Calculated properties

Ti2RuPtGa2 (space group P-6m2)
functional: PBEsol
ΔE$_{f}$: -0.7 eV/atom

In$_{2}$GaAlAs$_{4}$ (space group P$\bar{4}$m2)
functional: r2SCAN0
theoretical E$_{g}$^dir: 2.037 eV

AgZnAlTe3 (space group Cm)
functional: PBEsol
conduction-band effective mass: 0.09 m_e

TiSnO4 (space group I41/amd)
functional: DD-PBE0
theoretical E$_{g}$^dir: 5.048 eV

Pb$_{3}$GeS$_{4}$ (space group R$\bar{3}$m)
functional: BEEF-vdW
remark: doubtful
conduction-band effective mass: 0.17 m_e

ZrGeO4 (space group I-4m2)
functional: DD-RSH-CAM
theoretical VBM–CBM gap: 6.3 eV

Ag$_{3}$CuPd$_{2}$Sn$_{2}$ (space group Amm2)
functional: PBEsol
θ$_{D}$^el: 233.5 K

Al$_{2}$Ni$_{3}$In (space group R$\bar{3}$m)
functional: LDA
ΔE$_{f}$: -0.2 eV/atom

Sr$_{2}$MnO$_{3}$ (space group Immm), uniaxial strain ε = -1% along [010]
functional: SevenNet-0 (machine-learned potential)
lowest zone-center optical phonon frequency (negative if imaginary): 61.60 1/cm

WMoRhRu (space group Pmmm)
functional: MS2
density of states within about 0.2 eV of the Fermi energy: 0.750 states/eV per atom
mean Fermi velocity ⟨v$_{F}$⟩: 5.921 10⁵ m/s

Ti5Si (space group Cmmm)
functional: PBEsol
remark: doubtful: it relaxed to a cell whose proportions differ from the given one's by over 8%
ΔE$_{f}$: -0.3 eV/atom

lithium boron nitride (space group P4$_{2}$/mnm), under 5 GPa pressure
functional: HSE06
theoretical VBM–CBM gap: 4.8 eV